First-principles data

optB86b-vdW gives a 5-layer stack of WS2 in AbA BcB CbC BcB AbA stacking (sites lettered from the bottom, anions in capitals) (remark: not checked against measurements) a ⟨φ⟩_2 − ⟨φ⟩_1 (layer averages of the electrostatic potential at the atoms, numbered from the lowest layer) of -49.8 mV, a ⟨φ⟩_3 − ⟨φ⟩_2 (layer averages of the electrostatic potential at the atoms, numbered from the lowest layer) of -0.7 mV, a ⟨φ⟩_4 − ⟨φ⟩_3 (layer averages of the electrostatic potential at the atoms, numbered from the lowest layer) of 0.7 mV and a ⟨φ⟩_5 − ⟨φ⟩_4 (layer averages of the electrostatic potential at the atoms, numbered from the lowest layer) of 49.8 mV.
optB86b-vdW gives a 5-layer stack of BN in Ab Ca Ac Cb Bc stacking (sites lettered from the bottom, anions in capitals) (remark: not checked against measurements) a ⟨φ⟩_2 − ⟨φ⟩_1 (layer averages of the electrostatic potential at the atoms, numbered from the lowest layer) of -114.5 mV, a ⟨φ⟩_3 − ⟨φ⟩_2 (layer averages of the electrostatic potential at the atoms, numbered from the lowest layer) of 1.1 mV, a ⟨φ⟩_4 − ⟨φ⟩_3 (layer averages of the electrostatic potential at the atoms, numbered from the lowest layer) of 139.4 mV and a ⟨φ⟩_5 − ⟨φ⟩_4 (layer averages of the electrostatic potential at the atoms, numbered from the lowest layer) of -19.3 mV.
HSE06 on r²SCAN+rVV10 geometries predicts that few-layer MoS2 (N = 3) in the AbA BaB AbA configuration (sites lettered from the bottom, anions in capitals) (remark: not checked against measurements) has a ⟨φ⟩_2 − ⟨φ⟩_1 (layer averages of the electrostatic potential at the atoms, numbered from the lowest layer) of 6.1 mV and a ⟨φ⟩_3 − ⟨φ⟩_2 (layer averages of the electrostatic potential at the atoms, numbered from the lowest layer) of -6.1 mV.
optB86b-vdW predicts that a 3-layer stack of H-MoTe2 in AbA CaC AcA stacking (sites lettered from the bottom, anions in capitals) (remark: not checked against measurements) has a ⟨φ⟩_2 − ⟨φ⟩_1 (layer averages of the electrostatic potential at the atoms, numbered from the lowest layer) of 62.1 mV and a ⟨φ⟩_3 − ⟨φ⟩_2 (layer averages of the electrostatic potential at the atoms, numbered from the lowest layer) of -7.2 mV.
optB86b-vdW gives 3L WSe2 (AbA/CaC/AcA) (sites lettered from the bottom, anions in capitals) (remark: not checked against measurements) a ⟨φ⟩_2 − ⟨φ⟩_1 (layer averages of the electrostatic potential at the atoms, numbered from the lowest layer) of 57.7 mV and a ⟨φ⟩_3 − ⟨φ⟩_2 (layer averages of the electrostatic potential at the atoms, numbered from the lowest layer) of -8.2 mV.
rev-vdW-DF2 gives a vertical stack of 4 MoSe2 monolayers arranged as AbA CaC AbA BaB (sites lettered from the bottom, anions in capitals) (remark: not checked against measurements) a ⟨φ⟩_2 − ⟨φ⟩_1 (layer averages of the electrostatic potential at the atoms, numbered from the lowest layer) of 61.4 mV, a ⟨φ⟩_3 − ⟨φ⟩_2 (layer averages of the electrostatic potential at the atoms, numbered from the lowest layer) of -51.9 mV and a ⟨φ⟩_4 − ⟨φ⟩_3 (layer averages of the electrostatic potential at the atoms, numbered from the lowest layer) of -11.5 mV.
rev-vdW-DF2 predicts that a 5-layer stack of GaS in AbbA BccB AbbA BccB AbbA stacking (sites lettered from the bottom, anions in capitals) (remark: not checked against measurements) has a ⟨φ⟩_2 − ⟨φ⟩_1 (layer averages of the electrostatic potential at the atoms, numbered from the lowest layer) of -9.6 mV, a ⟨φ⟩_3 − ⟨φ⟩_2 (layer averages of the electrostatic potential at the atoms, numbered from the lowest layer) of 16.1 mV, a ⟨φ⟩_4 − ⟨φ⟩_3 (layer averages of the electrostatic potential at the atoms, numbered from the lowest layer) of -16.1 mV and a ⟨φ⟩_5 − ⟨φ⟩_4 (layer averages of the electrostatic potential at the atoms, numbered from the lowest layer) of 9.6 mV.
rev-vdW-DF2 with spin-orbit coupling predicts that a 4-layer stack of InSe in AbbA CaaC AbbA BccB stacking (sites lettered from the bottom, anions in capitals) (remark: not checked against measurements) has a ⟨φ⟩_2 − ⟨φ⟩_1 (layer averages of the electrostatic potential at the atoms, numbered from the lowest layer) of 32.2 mV, a ⟨φ⟩_3 − ⟨φ⟩_2 (layer averages of the electrostatic potential at the atoms, numbered from the lowest layer) of -9.4 mV and a ⟨φ⟩_4 − ⟨φ⟩_3 (layer averages of the electrostatic potential at the atoms, numbered from the lowest layer) of -29.3 mV.
LDA predicts that a stack of α-In2Se3-type Ga2Se3 (fourfold side up), α-In2Se3-type Ga2Se3 (fourfold side down) and α-In2Se3-type Ga2Se3 (fourfold side up) (bottom to top) in AcBbA BcCaB CbAaC stacking (sites lettered from the bottom, anions in capitals) (remark: not checked against measurements) has a ⟨φ⟩_2 − ⟨φ⟩_1 (layer averages of the electrostatic potential at the atoms, numbered from the lowest layer) of -18.3 mV and a ⟨φ⟩_3 − ⟨φ⟩_2 (layer averages of the electrostatic potential at the atoms, numbered from the lowest layer) of 63.3 mV.
HSE06 on r²SCAN+rVV10 geometries predicts that a stack of α-In2Se3 (fourfold side down), α-In2Se3 (fourfold side down) and α-In2Se3 (fourfold side up) (bottom to top) in AbBcA BcCaB CbAaC stacking (sites lettered from the bottom, anions in capitals) (remark: not checked against measurements) has a ⟨φ⟩_2 − ⟨φ⟩_1 (layer averages of the electrostatic potential at the atoms, numbered from the lowest layer) of -1342.9 mV and a ⟨φ⟩_3 − ⟨φ⟩_2 (layer averages of the electrostatic potential at the atoms, numbered from the lowest layer) of -1.4 mV.
rev-vdW-DF2 with spin-orbit coupling predicts that a stack of α-In2Se3-type In2S3 (fourfold side up), α-In2Se3-type In2S3 (fourfold side up) and α-In2Se3-type In2S3 (fourfold side down) (bottom to top) in AcBbA BaCcB CaAbC stacking (sites lettered from the bottom, anions in capitals) (remark: not checked against measurements; rough, as the gap is nearly or fully closed) has a ⟨φ⟩_2 − ⟨φ⟩_1 (layer averages of the electrostatic potential at the atoms, numbered from the lowest layer) of 1142.5 mV and a ⟨φ⟩_3 − ⟨φ⟩_2 (layer averages of the electrostatic potential at the atoms, numbered from the lowest layer) of -115.8 mV.